Computed values

[DFT (r2SCAN)] CuMg2V2O8 (P21/c), at 600 K: 50% quantile of the κL-weighted phonon frequency distribution = 69 cm^-1, 90% quantile of the κL-weighted phonon frequency distribution = 242 cm^-1
[DFT (r2SCAN)] alpha-bismuth tantalate, T = 300 K: 50% quantile of the κL-weighted phonon frequency distribution = 56 cm^-1, 90% quantile of the κL-weighted phonon frequency distribution = 273 cm^-1